At the LAK on r²SCAN geometries level, a Zn atom (bonded to 4 O at 1.92 to 2.07 Å) in amorphous oxide with a metal composition of In:Ga:Zn = 2:1:2 (defect-free, melt-quenched sample 1) (remark: such values missed their lab check; a learned potential made the glass) shows a C_Q(⁶⁷Zn) of -23.0 MHz.
According to LC-ωPBE-D3(BJ)/SMD//B3LYP-D4 with no outer waters and a literature proton hydration energy, the aqueous half-reaction [MoO2(H2O)4]²⁺ + e⁻ ⇌ [MoO(OH)2(H2O)3]⁺ (remark: the same calculation in ωB97M-V/SMD missed its lab check; the method's mean absolute error on like measurements is 0.44 V) has an E⁰ vs. standard hydrogen electrode of 1.11 V.
According to LAK on r²SCAN geometries, a Zn atom (bonded to 4 O; 3.65 Å from the defect) at an O vacancy holding one H (charge -1; as H on metal; the missing O was bonded to 3 In and 1 Zn; nearest metals Zn at 1.9 Å, In at 2.2 Å, In at 2.2 Å, In at 2.8 Å and Zn at 3.5 Å) in amorphous oxide with a metal composition of In:Ga:Zn = 2:1:1 (remark: such values missed their lab check; a learned potential made the glass; it may ionize in a larger cell; metals trap two of the electrons, and in HSE06 such forms are almost never as stable as charge +1) has a C_Q(⁶⁷Zn) of 24.7 MHz.
According to PBE0-D3(BJ), the gas-phase reaction Cr(CO)5 → Cr(CO)4 + CO (remark: this method missed its lab check) has a bond dissociation enthalpy at 298 K of 173.8 kJ/mol and a ΔS_rxn at 298 K and 1 bar of 159 J/(mol K).